Computed values

According to PBE, Cl at the Te position (Cl_Te) in a sheet of HfSeTe (doped with 25% chlorine) has a thickness between the outermost atoms of 3.437 Å, an average distance from the dopant site to its 3 nearest neighbors of 2.672 Å and a relative change in area per atom of -3.108 %.
At the PBE+D3(BJ) level, a sheet of VSn4S10 (C2/m) (1 layer) shows a thickness between the outermost atoms of 3.038 Å, a unit-cell parameter a of 3.587 Å and a unit-cell edge length b of 31.48 Å.
According to PBEsol, In at the Mo position (In_Mo) in a sheet of WMoS4 (in-plane strain εxx = εyy = +1%, 16.7% In) has a thickness between the outermost atoms of 3.196 Å, an average distance from the dopant site to its 6 nearest neighbors of 2.576 Å and a relative change in area per atom of 0.000 %.
At the PBEsol level, a neutral S vacancy (V_S) in a sheet of zirconium(IV) sulfide (periodic cell with 36 atoms) shows a thickness between the outermost atoms of 3.134 Å, an average displacement of first-nearest-neighbor atoms away from the defect site of 0.394 Å and a largest displacement of a host atom of 0.394 Å.
At the PBEsol level, P at the S position (P_S) in a sheet of MoSTe (doped with 8.33% phosphorus) shows a thickness between the outermost atoms of 3.373 Å, an average distance from the dopant site to its 3 nearest neighbors of 2.397 Å and a relative change in area per atom of 0.601 %.
According to PBE+D3(BJ), a freestanding sheet of monoclinic LiPO2H2 (C2/m, #12) (2-layer-thick film) has a thickness between the outermost atoms of 11.22 Å and an average spacing between adjacent layers of 6.016 Å.
At the PBEsol level, Cl substituting for O in a sheet of VOBr (12.5% Cl) shows a thickness between the outermost atoms of 5.348 Å, an average distance from the dopant site to its 4 nearest neighbors of 2.384 Å and a relative change in area per atom of 4.327 %.
At the PBEsol level, a neutral Mo vacancy (V_Mo) (next to 3 S and 3 Te) in a sheet of Mo4SeS3Te4 (periodic cell with 36 atoms) shows a thickness between the outermost atoms of 3.569 Å, an average displacement of first-nearest-neighbor atoms away from the defect site of -0.002 Å and a largest displacement of a host atom of 0.092 Å.
At the PBEsol level, Ge substituting for In (site 2 of 2) in a sheet of InGa2Se3 (25% Ge) shows a thickness between the outermost atoms of 5.306 Å, an average distance from the dopant site to its 4 nearest neighbors of 2.510 Å and a relative change in area per atom of 0.233 %.
According to PBE, a neutral S vacancy (V_S) (3-fold site) in a sheet of Sc4S3Se3 (periodic cell with 20 atoms) has a thickness between the outermost atoms of 6.317 Å, an average displacement of first-nearest-neighbor atoms away from the defect site of 0.192 Å and a largest displacement of a host atom of 0.218 Å.
According to PBEsol, a neutral Ga vacancy (site 6 of 6) in a sheet of Ga3Te2Se (36-atom cell) has a thickness between the outermost atoms of 5.390 Å, an average displacement of first-nearest-neighbor atoms away from the defect site of -0.184 Å and a largest displacement of a host atom of 0.597 Å.
At the r2SCAN level, a neutral Cl vacancy in a sheet of Cu2WP2Cl2 (28-atom cell) shows a thickness between the outermost atoms of 3.205 Å, an average displacement of first-nearest-neighbor atoms away from the defect site of -0.138 Å and a largest displacement of a host atom of 0.734 Å.
At the PBE level, a neutral S vacancy (V_S) (site 4 of 5) in a sheet of Hf3S5Te (periodic cell with 27 atoms) shows a thickness between the outermost atoms of 3.524 Å, an average displacement of first-nearest-neighbor atoms away from the defect site of 0.324 Å and a largest displacement of a host atom of 0.336 Å.
At the PBEsol level, a neutral Ga-on-Se antisite defect (Ga_Se) (site 1 of 3) in a sheet of Al5Ga3Te4Se4 (periodic cell with 32 atoms) shows a thickness between the outermost atoms of 5.283 Å, an average displacement of first-nearest-neighbor atoms away from the defect site of 0.263 Å and a largest displacement of a host atom of 0.745 Å.
According to PBE, a neutral O vacancy in a sheet of ZnH2O2 (35-atom cell) has a thickness between the outermost atoms of 4.043 Å, an average displacement of first-nearest-neighbor atoms away from the defect site of -1.147 Å and a largest displacement of a host atom of 1.147 Å.
At the PBE level, Si at the Sb position (Si_Sb) in a sheet of antimony tritelluride (doped with 12.5% silicon) shows a thickness between the outermost atoms of 7.465 Å, an average distance from the dopant site to its 6 nearest neighbors of 2.914 Å and a relative change in area per atom of -2.452 %.